Relaxed structures from a DFT study of these cases:
- a Si vacancy with added 3 H near the interface of HfO2 on Si(001)
- a Si vacancy near the interface of HfO2 on Si(001)

They can include metastable forms and reference structures, such as a clean host or a free molecule. Learned potentials proposed many of the starting structures, and made any amorphous part.

A periodic cell (H7Hf39O90Si103, net moment 1 μB), relaxed in HSE06:
239
Lattice="10.8885 0 0 0 10.8885 0 -0.3885 -0.5417 31.6355" pbc="T T T"
O 1.343 9.351 0.18
O 1.194 4.132 0.298
Si 7.644 8.384 0.39
Si 0.172 10.477 0.406
Si 5.375 10.713 0.44
Si 2.412 3.065 0.549
Si 5.842 4.964 0.735
Si 10.878 5.18 0.66
Si 2.402 8.22 0.701
Si 7.458 3.177 0.758
Si 1.244 1.308 1.685
Si 9.336 9.473 1.693
Si 6.551 1.33 1.852
Si 9.316 4.022 1.936
Si 3.985 4.096 1.928
Si 6.705 6.791 1.898
Si 3.941 9.5 1.885
Si 1.151 6.739 1.97
Si 8.028 -0.027 3.11
Si 10.738 2.596 3.147
Si 2.561 0.01 3.177
Si 5.292 8.118 3.228
Si 10.636 8.144 3.194
Si 5.228 2.65 3.275
Si 2.598 5.435 3.268
Si 8.06 5.468 3.294
Si 9.366 1.294 4.537
Si 1.205 4.008 4.524
Si 1.165 9.511 4.51
Si 6.679 9.509 4.52
Si 3.889 1.31 4.618
Si 6.636 4.054 4.559
Si 3.922 6.797 4.618
Si 9.396 6.799 4.648
Si 10.709 -0.05 5.91
Si 5.303 -0.048 5.904
Si 2.544 2.688 5.937
Si 8.01 2.68 5.89
Si 5.279 5.402 5.936
Si 10.772 5.392 5.916
Si 2.524 8.158 5.908
Si 8 8.162 5.932
Si 9.375 4.044 7.241
Si 3.916 9.496 7.249
Si 1.182 1.319 7.257
Si 6.651 1.321 7.273
Si 3.912 4.046 7.301
Si 1.214 6.762 7.298
Si 6.644 6.781 7.261
Si 9.363 9.492 7.303
Si 2.553 -0.036 8.596
Si 5.285 2.675 8.64
Si 10.734 2.693 8.596
Si 8.025 5.422 8.586
Si 5.26 8.12 8.597
Si 8 -0.036 8.655
Si 2.569 5.407 8.677
Si 10.72 8.117 8.65
Si 6.676 4.073 9.943
Si 3.887 1.308 9.977
Si 9.408 1.34 9.958
Si 1.179 4.026 10.007
Si 9.362 6.74 10.005
Si 3.951 6.776 10.01
Si 1.223 9.487 9.975
Si 6.603 9.46 9.972
Si 5.218 -0.081 11.317
Si -0.123 -0.017 11.317
Si 8.082 2.748 11.267
Si 5.328 5.397 11.342
Si 7.943 8.076 11.328
Si 2.537 2.651 11.366
Si 10.73 5.393 11.387
Si 2.574 8.136 11.35
Si 6.657 1.363 12.447
Si 3.88 4.09 12.612
Si 9.343 9.488 12.555
Si 1.245 6.758 12.708
Si 1.19 1.313 12.783
Si 9.368 4.052 12.779
Si 6.628 6.728 12.786
Si 3.879 9.479 12.776
H 5.849 2.267 13.305
Si 7.973 0.032 13.783
Si 10.673 8.138 13.921
Si 2.653 5.399 14.084
Si 5.214 8.074 14.118
Si 2.499 -0.073 14.185
Si -0.129 2.72 14.156
Si 8.017 5.396 14.186
H 4.736 1.867 14.69
H 5.575 3.679 14.717
Si 6.66 9.591 15.137
Si 9.212 1.32 15.271
Si 9.469 6.785 15.389
Si 1.071 9.399 15.4
Si 1.311 4.091 15.502
Si 3.912 6.725 15.615
Si 3.843 1.185 15.664
Si 6.628 4.16 15.665
Si 8.096 8.348 16.423
Si 10.297 -0.283 16.543
Si 1.968 7.615 16.623
Si 7.619 2.289 16.721
Si 0.325 5.864 16.697
Si 5.514 -0.056 16.762
Si 2.91 2.982 16.899
Si 5.15 5.262 17.129
O 9.153 9.497 17.191
O 6.576 1.115 17.269
O 6.976 7.659 17.334
O 4.057 4.032 17.517
H 8.329 2.824 17.909
O 10.584 0.424 18.003
H 2.181 8.051 18.022
O 5.027 9.858 18.001
O -0.05 5.415 18.201
O 2.349 2.381 18.311
O 5.682 5.81 18.576
Hf 5.971 8.007 19.048
Hf 9.218 10.239 19.302
O 7.718 8.981 19.419
Hf 0.99 1.411 19.456
O 1.672 10.317 19.538
O 3.896 7.908 19.597
Hf 3.672 10.005 19.73
O 10.561 2.845 19.782
O 8.068 0.897 19.889
O 4.325 1.071 19.946
O 8.565 6.155 19.864
Hf 10.1 4.865 19.959
O 5.958 3.029 20.06
Hf 3.93 3.179 20.231
O 10.108 8.763 20.303
O 2.481 4.579 20.501
Hf 6.821 4.971 20.482
O 5.483 9.742 20.646
O 8.497 3.783 20.655
O 10.48 0.392 20.768
Hf 6.235 0.905 20.792
O 6.516 7.143 20.772
O 2.077 1.988 21.066
O 4.808 5.072 21.085
Hf 3.329 6.63 21.151
Hf 8.38 7.865 21.184
Hf 9.202 2.018 21.378
O 0.33 5.286 21.539
Hf 0.842 9.591 21.478
O 1.507 7.658 21.584
O 2.93 10.085 21.641
O 7.621 9.897 21.898
O 7.309 1.94 22.2
O 4.026 2.894 22.255
Hf 1.647 3.825 22.29
O 4.406 7.685 22.344
O 9.13 6.364 22.43
O 6.895 4.94 22.52
O -0.233 2.831 22.558
O 5.231 0.484 22.659
Hf 3.183 0.878 22.753
O 10.175 8.747 22.846
Hf 5.7 9.116 22.764
O 3.023 5.454 22.944
Hf 0.15 6.778 23.003
Hf 5.001 4.547 23.24
O 1.067 -0.233 23.267
O 7.418 7.975 23.263
O 9.229 0.774 23.401
O 2.025 2.271 23.68
Hf 8.614 9.768 23.726
Hf 7.836 6.021 24.034
Hf 0.2 1.492 24.092
Hf 6.766 1.498 24.11
O 0.856 5.059 24.065
O 5.942 3.246 24.424
O 1.623 7.746 24.353
O 6.675 10.367 24.43
O 3.3 -0.24 24.502
O 5.735 6.004 24.527
O 9.929 6.663 24.848
O 4.974 8.6 24.768
Hf 2.605 6.014 24.956
O 3.661 4.27 25.094
O 8.547 4.428 25.232
Hf 1.656 9.595 25.27
O 0.246 2.87 25.548
O 5.13 1.335 25.617
O 8.859 9.62 25.714
O 0.728 0.416 25.795
O 7.983 1.523 25.774
Hf 10.516 4.814 25.778
O 7.654 7.051 25.858
Hf 4.782 10.277 25.907
Hf 5.68 7.264 26.113
Hf 4.395 3.015 26.394
O 3.659 6.844 26.495
O 1.412 5.675 26.555
Hf 9.415 7.781 26.579
O 0.345 8.73 26.735
O 3.054 9.502 26.79
Hf 7.813 3.292 26.873
O 5.953 4.184 26.913
O 6.227 9.197 27.061
Hf 8.023 -0.129 27.324
O 2.525 2.703 27.344
Hf 0.495 1.836 27.364
O 9.791 3.397 27.369
O 9.904 6.001 27.521
O 9.834 0.505 27.87
O 4.509 0.313 27.957
O 7.12 1.701 28.041
Hf 2.346 6.667 28.128
O 6.116 6.734 28.127
O 8.912 8.913 28.22
O 1.445 0.225 28.554
O 3.689 5.285 28.685
Hf -0.059 9.732 28.692
O 4.746 2.947 28.775
O 7.836 4.328 28.751
Hf 3.129 9.934 28.808
Hf 5.863 4.885 28.895
Hf 10.111 4.634 29.03
O 1.65 8.464 28.994
O 0.55 2.984 29.09
O 6.946 -0.446 29.192
Hf 2.524 3.618 29.162
O 1.22 5.367 29.191
Hf 6.361 8.483 29.187
Hf 5.65 1.162 29.285
O 4.382 8.451 29.257
O 7.487 7.365 30.5
O 10.232 10.24 30.527
O 4.454 -0.022 30.666
O 2.778 2.43 30.752
O 5.377 4.843 30.813
H 7.287 2.3 30.916
O 9.79 5.11 30.925
H 2.665 7.004 31.181
O 6.098 9.021 31.599

A periodic cell (H7Hf39O90Si103, charge -1), relaxed in HSE06:
239
Lattice="10.8885 0 0 0 10.8885 0 -0.3885 -0.5417 31.6355" pbc="T T T"
O 1.347 9.346 0.182
O 1.187 4.127 0.304
Si 7.644 8.387 0.395
Si 0.174 10.472 0.403
Si 5.386 10.723 0.453
Si 2.408 3.064 0.552
Si 5.842 4.964 0.736
Si 10.874 5.179 0.661
Si 2.407 8.22 0.71
Si 7.458 3.176 0.77
Si 1.242 1.305 1.689
Si 9.339 9.471 1.698
Si 6.555 1.332 1.874
Si 9.314 4.025 1.946
Si 3.983 4.095 1.93
Si 6.704 6.792 1.902
Si 3.944 9.505 1.892
Si 1.15 6.738 1.974
Si 8.032 -0.031 3.123
Si 2.558 0.01 3.186
Si 10.736 2.594 3.155
Si 5.291 8.118 3.237
Si 10.635 8.141 3.203
Si 5.222 2.651 3.288
Si 2.596 5.432 3.275
Si 8.055 5.469 3.305
Si 9.367 1.292 4.55
Si 1.203 4.005 4.534
Si 1.163 9.51 4.52
Si 6.679 9.504 4.534
Si 3.885 1.31 4.633
Si 6.629 4.054 4.572
Si 3.919 6.795 4.626
Si 9.392 6.798 4.66
Si 5.302 -0.052 5.917
Si 10.708 -0.054 5.927
Si 8.002 2.673 5.898
Si 10.766 5.388 5.927
Si 2.522 8.156 5.918
Si 2.538 2.687 5.956
Si 5.273 5.402 5.952
Si 7.997 8.157 5.952
Si 9.364 4.035 7.247
Si 1.179 1.313 7.279
Si 6.649 1.316 7.292
Si 3.908 4.045 7.32
Si 1.209 6.763 7.308
Si 6.641 6.776 7.283
Si 3.917 9.49 7.261
Si 9.36 9.491 7.323
Si 2.56 -0.041 8.613
Si 10.708 2.681 8.608
Si 8.019 5.406 8.604
Si 5.258 8.12 8.62
Si 7.997 -0.04 8.682
Si 5.281 2.669 8.659
Si 2.559 5.411 8.69
Si 10.719 8.114 8.667
Si 3.884 1.308 10.003
Si 9.394 1.337 10
Si 1.145 4.028 9.997
Si 6.669 4.062 9.971
Si 9.353 6.733 10.015
Si 3.943 6.782 10.029
Si 1.226 9.486 9.99
Si 6.593 9.465 10.006
Si -0.111 -0.023 11.344
Si 2.485 2.655 11.34
Si 8.058 2.737 11.321
Si 7.938 8.059 11.345
Si 5.214 -0.075 11.365
Si 5.312 5.396 11.351
Si 10.717 5.391 11.401
Si 2.576 8.147 11.378
Si 6.692 1.306 12.529
Si 3.843 4.071 12.602
Si 9.387 9.431 12.557
Si 1.252 6.744 12.716
Si 1.218 1.295 12.814
Si 9.373 4.041 12.806
Si 6.624 6.706 12.807
Si 3.872 9.491 12.822
H 4.562 3.107 13.46
H 5.975 2.028 13.604
Si 8.032 -0.05 13.783
Si 10.706 8.114 13.938
Si 2.635 5.389 14.088
Si 5.223 8.067 14.136
Si -0.111 2.706 14.172
Si 8.012 5.37 14.216
Si 2.585 -0.001 14.268
H 5.607 3.534 14.841
Si 6.662 9.588 15.158
Si 9.23 1.286 15.263
Si 9.484 6.766 15.39
Si 1.117 9.405 15.387
Si 1.349 4.048 15.532
Si 4.021 1.326 15.559
Si 3.925 6.695 15.621
Si 6.66 4.109 15.721
Si 8.115 8.34 16.419
Si 10.331 10.586 16.535
Si 1.979 7.603 16.616
Si 5.498 -0.013 16.749
Si 0.346 5.84 16.688
Si 7.664 2.24 16.756
Si 2.981 2.903 16.904
Si 5.163 5.227 17.152
O 9.179 9.485 17.193
O 6.644 1.064 17.338
O 7.013 7.642 17.348
O 4.078 4.011 17.603
H 8.431 2.751 17.919
O 10.597 0.426 17.997
H 2.18 8.024 18.022
O 5.055 9.859 18.007
O -0.043 5.42 18.202
O 2.399 2.418 18.382
O 5.702 5.816 18.586
Hf 5.981 8.025 19.026
Hf 9.221 10.247 19.286
Hf 0.993 1.413 19.433
O 7.722 8.993 19.422
O 1.677 10.321 19.533
O 3.902 7.919 19.593
Hf 3.681 10.018 19.694
O 10.562 2.848 19.78
O 8.074 0.901 19.9
Hf 10.101 4.87 19.946
O 8.569 6.167 19.863
O 4.31 1.085 19.961
O 5.945 3.038 20.049
Hf 3.902 3.195 20.143
O 10.113 8.771 20.29
O 2.47 4.596 20.491
Hf 6.813 4.989 20.458
O 8.488 3.789 20.63
O 5.479 9.768 20.648
O 10.484 0.396 20.764
Hf 6.228 0.944 20.774
O 6.517 7.166 20.771
O 2.057 1.988 21.065
O 4.802 5.091 21.061
Hf 3.33 6.64 21.132
Hf 8.386 7.872 21.174
Hf 9.205 2.029 21.36
O 0.325 5.283 21.536
Hf 0.847 9.597 21.459
O 1.5 7.66 21.576
O 2.928 10.097 21.627
O 7.623 9.889 21.902
O 7.315 1.96 22.191
O 4 2.92 22.215
Hf 1.658 3.82 22.272
O 4.4 7.691 22.337
O 9.124 6.359 22.428
O 6.884 4.945 22.505
O -0.232 2.832 22.556
O 5.241 0.516 22.651
Hf 3.197 0.9 22.711
Hf 5.701 9.118 22.736
O 10.162 8.739 22.832
O 3.02 5.462 22.933
Hf 0.145 6.775 22.989
Hf 4.988 4.544 23.205
O 1.05 -0.253 23.273
O 7.41 7.972 23.269
O 9.218 0.776 23.408
O 2.03 2.262 23.674
Hf 8.612 9.765 23.716
Hf 7.823 6.019 24.02
Hf 0.202 1.49 24.077
Hf 6.768 1.501 24.09
O 0.855 5.059 24.06
O 1.618 7.744 24.345
O 5.92 3.239 24.402
O 6.663 10.37 24.422
O 3.304 -0.238 24.477
O 5.723 5.995 24.52
O 9.925 6.659 24.843
O 4.972 8.592 24.759
Hf 2.601 6.013 24.939
O 3.646 4.265 25.078
O 8.539 4.422 25.225
Hf 1.658 9.603 25.236
O 0.239 2.866 25.538
O 5.135 1.334 25.617
O 8.845 9.615 25.71
O 0.733 0.418 25.79
O 7.973 1.521 25.775
Hf 10.509 4.811 25.764
O 7.648 7.038 25.859
Hf 4.786 10.275 25.879
Hf 5.673 7.258 26.099
Hf 4.389 3.015 26.37
O 1.406 5.666 26.545
O 3.653 6.835 26.491
Hf 9.41 7.778 26.565
O 0.338 8.735 26.72
O 3.055 9.499 26.769
Hf 7.808 3.288 26.867
O 5.945 4.176 26.907
O 6.224 9.194 27.054
Hf 8.016 -0.13 27.316
O 2.523 2.698 27.336
Hf 0.491 1.832 27.351
O 9.786 3.393 27.363
O 9.903 5.999 27.516
O 9.832 0.499 27.861
O 4.508 0.31 27.95
O 7.125 1.702 28.048
Hf 2.332 6.652 28.112
O 6.102 6.73 28.125
O 8.909 8.905 28.215
O 1.443 0.219 28.547
O 7.83 4.33 28.746
O 3.681 5.28 28.684
Hf -0.063 9.725 28.677
O 4.74 2.944 28.781
Hf 3.124 9.924 28.772
Hf 5.855 4.88 28.89
Hf 10.105 4.628 29.022
O 1.649 8.451 28.974
O 0.546 2.976 29.083
O 6.947 -0.45 29.186
Hf 2.521 3.608 29.155
O 1.214 5.356 29.187
Hf 6.365 8.481 29.177
Hf 5.644 1.158 29.28
O 4.391 8.472 29.273
O 7.484 7.37 30.504
O 10.238 10.228 30.52
O 4.479 0.004 30.687
O 2.768 2.43 30.753
O 5.381 4.841 30.813
H 7.289 2.293 30.93
O 9.789 5.101 30.922
H 2.67 7.003 31.19
O 6.106 9.029 31.616
